Computed values

With rVV10, we obtain for NbSiSe (P4/nmm, No. 129) an electronic density of states near the Fermi level (within about 0.4 eV) of 0.445 states/eV per atom. Calculations on HfPdNiAl (P63mc, No. 186) with HSE06 yield an electronic density of states near the Fermi level (within about 0.4 eV) of 0.420 states/eV per atom.